DFT results

| compound | space group | system | functional | remark | volume per atom [Å3/atom] |
|---|---|---|---|---|---|
| CsCd₄Bi₃ | P4/mmm | +2.4% uniaxial strain along [110] | AM05 | - | 33.5 |
| AlB₃N₂As₂ | Pmm2 | - | DFT (LDA) | doubtful: it relaxed to a cell whose proportions differ from the given one's by over 8% | 13.4 |